When Ni5AuSn6 in R-3 is calculated with PBEsol, the lowest optical phonon at the zone centre (negative if imaginary) is 69.62 cm⁻¹. When TaIr5 in C2/m (on the lattice of TaPt5) is calculated with r²SCAN, the lowest optical phonon at the zone centre (negative if imaginary) is 82.75 cm⁻¹. When MoPtAl2 in P4/mmm (under biaxial strain of -2% in the (001) plane) is calculated with r²SCAN, the lowest optical phonon at the zone centre (negative if imaginary) is 117.2 cm⁻¹. We ran SevenNet-0 (machine-learned potential) on Ni5Al2 in R-3m and found that its lowest optical phonon at the zone centre (negative if imaginary) is 114.6 cm⁻¹.